Calculated properties

1. carborundum [F-43m], Nb_Si at the C core of the 90° Shockley partial dislocation, Burgers vector 1/6⟨112⟩, line along ⟨110⟩, glide plane (111), core structure: glide set, with the double-period reconstruction, one defect per 12.3 Å of line: r2SCAN d<sub>min</sub>(Nb–X) in bulk, X = any neighboring atom, charge state +1 2.02 Å, Löwdin charge of Nb in the bulk, charge state +1 1.21 e